DFT results

1. Al2PSb (space group Pmc21), +0.5% biaxial strain in the (001) plane: DFT-PBEsol (remark: without LO-TO splitting) highest optical phonon frequency at Γ 417 1/cm
2. CdZn3Se3Te (space group R3m): DFT (r2SCAN) wavenumber of the lowest-lying optical phonon at the Brillouin zone centre (negative if imaginary) 31.25 1/cm
3. hexagonal CaRhP (space group P6₃/mmc): DFT-PBEsol ΔHf -1.0 eV/atom
4. 3C-SiC, -0.5% equibiaxial strain in (111): GLLB-SC calculated bandgap energy 2.5 eV [experiment: unstrained SiC (3C, F-43m): band gap 2.36 eV (298 K)]